A Ga atom (with a share of the trapped electrons; neighbours O at 1.88, 1.89 and 1.95 Å; nearest metal Ga at 2.62 Å; 1.5 Å from the defect) at an O vacancy (charge 0; the missing O was bonded to 2 Ga and 1 Zn; nearest metals Ga at 1.5 Å, Ga at 1.5 Å, Zn at 2.3 Å, Ga at 2.9 Å and Ga at 3.3 Å) in amorphous Ga-Zn oxide (Ga:Zn = 2:1) was studied in r2SCAN (remark: a learned potential made the glass), where its increase in s-electron count within the atomic sphere relative to the same atom without the defect equals 0.08. Within r2SCAN, a Zn atom (with a share of the trapped electrons; neighbours O at 1.98, 2.05 and 2.10 Å; nearest metal Zn at 2.45 Å; 4.29 Å from the defect) at interstitial H (charge -1; as a hydroxyl; nearest metals Zn at 2.4 Å, Zn at 2.4 Å, Zn at 2.7 Å, Zn at 2.8 Å and Zn at 2.9 Å) in amorphous oxide of In and Zn in the atomic ratio 1:3 (remark: a learned potential made the glass; it may ionize in a larger cell; metals trap two of the electrons, and in HSE06 such forms are almost never as stable as charge +1; includes a lasting rearrangement of the glass) is found to have an increase in s-electron count within the atomic sphere relative to the same atom without the defect of 0.07. A Zn atom (with a share of the trapped electrons; neighbours O at 2.01, 2.16 and 2.20 Å; nearest metal Zn at 2.39 Å; 2.74 Å from the defect) at interstitial H (charge -1; as a hydroxyl; nearest metals Zn at 2.3 Å, Zn at 2.5 Å, Ga at 2.6 Å, Ga at 2.6 Å and Zn at 2.7 Å) in amorphous In-Ga-Zn-O (In:Ga:Zn = 1:3:6) was studied in r2SCAN (remark: a learned potential made the glass; it may ionize in a larger cell; metals trap two of the electrons, and in HSE06 such forms are almost never as stable as charge +1), where its increase in s-electron count within the atomic sphere relative to the same atom without the defect equals 0.13. Within r2SCAN, a Zn atom (with a share of the trapped electrons; neighbours O at 1.94, 2.04 and 2.06 Å; nearest metal Zn at 2.44 Å; 4.71 Å from the defect) at interstitial H (charge -1; as a hydroxyl; nearest metals Zn at 2.6 Å, In at 2.6 Å, In at 2.9 Å, In at 2.9 Å and In at 3.0 Å) in amorphous In-Ga-Zn-O (In:Ga:Zn = 2:1:2) (remark: a learned potential made the glass; it may ionize in a larger cell; metals trap two of the electrons, and in HSE06 such forms are almost never as stable as charge +1) is found to have an increase in s-electron count within the atomic sphere relative to the same atom without the defect of 0.11. An In atom (with a share of the trapped electrons; neighbours O at 2.15, 2.20, 2.33 and 2.34 Å; nearest metal Ga at 2.62 Å; 2.82 Å from the defect) at interstitial H (charge -1; as a hydroxyl; nearest metals Ga at 2.3 Å, Ga at 2.7 Å, Ga at 2.7 Å, Ga at 2.7 Å and In at 2.8 Å) in amorphous oxide of In and Ga in the atomic ratio 1:5 was studied in r2SCAN (remark: a learned potential made the glass; metals trap two of the electrons, and in HSE06 such forms are almost never as stable as charge +1; includes a lasting rearrangement of the glass), where its increase in s-electron count within the atomic sphere relative to the same atom without the defect equals 0.21. An In atom (with a share of the trapped electrons; neighbours O at 2.08, 2.12, 2.12 and 2.36 Å; nearest metal Zn at 2.53 Å; 2.2 Å from the defect) at an O vacancy with one H 2.9 Å away (charge -1; as H on metal; the missing O was bonded to 2 In and 2 Ga; the metals nearest to the vacant site are Zn at 0.9 Å, In at 2.2 Å, In at 2.4 Å, Ga at 2.6 Å and Zn at 3.4 Å) in amorphous In-Ga-Zn-O (In:Ga:Zn = 2:3:1) was studied in r2SCAN (remark: a learned potential made the glass; metals trap two of the electrons, and in HSE06 such forms are almost never as stable as charge +1), where its increase in s-electron count within the atomic sphere relative to the same atom without the defect equals 0.12. A Ga atom (with a share of the trapped electrons; neighbours O at 1.87, 1.89 and 1.90 Å; nearest metal Ga at 2.59 Å; 1.54 Å from the defect) at an O vacancy (charge 0; the missing O was bonded to 2 Ga and 1 Zn; nearest metals Ga at 1.5 Å, Ga at 1.6 Å, Zn at 2.2 Å, Zn at 3.6 Å and Zn at 3.6 Å) in amorphous In-Ga-Zn oxide (In:Ga:Zn = 1:4:1) was studied in r2SCAN (remark: a learned potential made the glass), where its increase in s-electron count within the atomic sphere relative to the same atom without the defect equals 0.07.